La4AsSe3 (I4/mmm, No. 139) was studied in r2SCAN+rVV10, where its reflectance trough wavelength equals 650 nm and its reflectivity at the dip equals 10 %.
Mg2CuGa2 (C2/m, No. 12) was studied in r2SCAN, where its reflectance trough wavelength equals 580 nm and its reflectivity at the dip equals 56 %.
Within r2SCAN, CrMnCo2 (P4/mmm, No. 123) is found to have a reflectance trough wavelength of 630 nm and a reflectivity at the dip of 49 %.
Sc2Mg (I4/mmm, No. 139) was studied in r2SCAN, where its reflectance trough wavelength equals 400 nm and its reflectivity at the dip equals 42 %.
Ir2Zn5Ga (Immm, No. 71) was studied in r2SCAN, where its reflectance trough wavelength equals 440 nm and its reflectivity at the dip equals 43 %.
Within r2SCAN, Li2Mg2PdAuGa2 (P-4m2, No. 115) is found to have a reflectance trough wavelength of 490 nm and a reflectivity at the dip of 9 %.
HoAsS (Pnma, No. 62) was studied in r2SCAN, where its reflectance trough wavelength equals 420 nm and its reflectivity at the dip equals 32 %.
Within r2SCAN, V13Rh3 (Amm2, No. 38) is found to have a reflectance trough wavelength of 450 nm and a reflectivity at the dip of 57 %.